DFT results

When HfNi2Si2 (space group I4/mmm, no. 139) is calculated with HSE12s, the N(E) within ~0.4 eV of E_F is 0.325 states/eV per atom.
When the neutral point defect V_{Zn} (site 3 of 3) in Hf6CuZn5 (space group C2/m, no. 12) (24 atoms/cell) is calculated with r2SCAN, the N(E) within ~0.4 eV of E_F is 0.770 states/eV per atom.
When CoPtB2 (space group C2/m, no. 12) is calculated with HSE06, the N(E) within ~0.4 eV of E_F is 0.243 states/eV per atom.
We ran PBEsol on Ag substituting for Ru in YRu2Ga2C (space group P4/mmm) (1 in 8) and found that its N(E) within ~0.4 eV of E_F is 0.472 states/eV per atom.